Calculated properties

[r2SCAN] zinc blende indium monophosphide [F-43m], Re-for-In substitution (Re_In), charge state 0: Bader charge of P (mean over 4 atoms 2.3 Å from the defect's centre) = -0.68 e, Bader charge of In (mean over 11 atoms 4.1 Å from the defect's centre) = 0.80 e, Bader charge of P (mean over 4 atoms 4.9 Å from the defect's centre) = -0.82 e
[r2SCAN] Ir [Fm-3m], cleavage through a sheet of P on Ir sites in the (111) plane, 3.91 P per nm² or 1 per 4 primitive cells of the plane, neutral cell, cut between atomic planes 2.22 Å apart, with P in the crystal before cleaving: Bader charge of P = 0.30 e, shortest P-Ir distance = 2.317 Å, expansion normal to the sheet = 0.03 Å